r2SCAN+D3(BJ) run on trigonal CuI (space group P3m1), +1% biaxial strain in the (0001) plane finished: electron effective mass = 0.24 electron masses; vs measured: unstrained CuI (F-43m): electron mass = 0.33 m_e
r2SCAN meta-GGA run on orthorhombic ordered W0.5Mo0.5O3 (space group Amm2) finished: electron effective mass = 0.47 electron masses
DFT-LDA run on rhombohedral ScInGa2O6 (space group R3), +0.75% biaxial strain in the (0001) plane finished: electron effective mass = 0.29 electron masses
DFT-LDA run on rutile HfO2 (space group P42/mnm) finished: electron effective mass = 0.72 electron masses
DFT (PBEsol) run on monoclinic ordered Ga0.375Al0.625N (space group Cm), -1% biaxial strain in the (001) plane finished: electron effective mass = 0.27 electron masses
DFT (PBE) run on monoclinic Ga3P2As (space group Cc), -3% biaxial strain in the (001) plane (remark: doubtful) finished: electron effective mass = 0.08 electron masses
mBJ run on SiGe2N4 (space group P21/m), +3% biaxial strain in the (010) plane finished: electron effective mass = 0.35 electron masses
DFT-LDA run on hexagonal In2GaAlO6 (space group P-6m2) finished: electron effective mass = 0.23 electron masses